| Formula | Space group | Case | Theory | Result |
|---|---|---|---|---|
| Sr<sub>4</sub>MgZn<sub>2</sub> | R-3m | - | r²SCAN | maximum ρλ over the transport axes 50.1 ×10⁻¹⁶ Ω m² |
| NaBaP<sub>3</sub>O<sub>9</sub> | P2<sub>1</sub>2<sub>1</sub>2<sub>1</sub> | N<sub>O</sub> defect, Wyckoff site 4a, (x, y, z) = (0.08, 0.4, 0.78), atomic chemical potentials minimizing the defect formation energy | r2SCAN with HSE06 band edges | E<sub>form</sub> (E<sub>F</sub> at midgap) 1.08 eV |
| CuNb<sub>3</sub>O<sub>8</sub> | P2<sub>1</sub>/c | - | HSE06+SOC | undoped σ/τ along the least conducting axis at 900 K 9.4e-05 ×10¹⁸ per Ω m s |
| CsCrF3 | I4/mcm | - | r2SCAN+SOC | orbital moment μ<sub>L</sub> of Cr for spins parallel to the c axis -0.011 μ_B |
| SrCa<sub>2</sub>Al<sub>2</sub> | C2/m | - | r²SCAN | orbital-resolved DOS at E<sub>F</sub> for Sr 4d (eV⁻¹ per Sr atom) 0.64; orbital-resolved DOS at E<sub>F</sub> for Ca 3d (eV⁻¹ per Ca atom) 0.50; orbital-resolved DOS at E<sub>F</sub> for Al 3p (eV⁻¹ per Al atom) 0.54 |
| CuAlGeS4 | I-4 | - | r²SCAN | one-dimensional rms displacement of Cu atoms at 298 K 0.119 Å; one-dimensional rms displacement of Al atoms at 298 K 0.091 Å; one-dimensional rms displacement of Ge atoms at 298 K 0.088 Å; one-dimensional rms displacement of S atoms at 298 K 0.095 Å |
| Sr<sub>2</sub>SnS<sub>3</sub>F<sub>2</sub> | Pnma | CB electrons | r2SCAN+SOC | thermopower at 900 K for a doping level of 1e+18 cm⁻³ -634 μV K⁻¹; thermopower at 900 K for a doping level of 1e+19 cm⁻³ -436 μV K⁻¹; thermopower at 900 K for a doping level of 1e+20 cm⁻³ -245 μV K⁻¹; thermopower at 900 K for a doping level of 1e+21 cm⁻³ -89 μV K⁻¹ |
| RbCuGaF<sub>6</sub> | C2 | - | r²SCAN | one-dimensional rms displacement of Rb atoms at 0 K 0.053 Å; one-dimensional rms displacement of Cu atoms at 0 K 0.047 Å; one-dimensional rms displacement of Ga atoms at 0 K 0.043 Å; one-dimensional rms displacement of F atoms at 0 K 0.069 Å |